* Mg_2/H:Si(100)-(2×1), each dimer atom singly H-capped, unreacted with the surface: r2SCAN+rVV10 (remark: this method missed its lab check) ΔE(upright or heaped − flat-lying) 0.17 eV
* Pd_n cluster (n = 3) on silylated α-cristobalite SiO₂(101) (OSiMe3 coverage 2.4 nm⁻², OH coverage 2.4 nm⁻²), unreacted with the surface: rev-vdW-DF2 (remark: the same calculation in r2SCAN+rVV10 missed its lab check; may include a change of the surface itself; an atom lies within the surface; rests on an intact structure that is metastable against reacting with the surface; the flat form isn't level) ΔE(upright or heaped − flat-lying) 0.30 eV